First-principles data

Crystal; Symmetry; System; Theory; Rigid separation energy (at a rigid opening of 1.4 Å) [J/m²]; Rigid separation energy (at a rigid opening of 1.9 Å) [J/m²]; Rigid separation energy (at a rigid opening of 2.6 Å) [J/m²]; Rigid separation energy (at a rigid opening of 3.6 Å) [J/m²]; Rigid separation energy (rigidly separated, far apart) [J/m²]
gallium oxide; C2/m; mode I cleavage on (-111), β-Ga₂O₃ prototype, setting b < c < a, β = 104°, O/O terminations, atomic plane spacing of 0.30 Å at the cut; r2SCAN meta-GGA; 3.384; 3.849; 4.126; 4.251; 4.298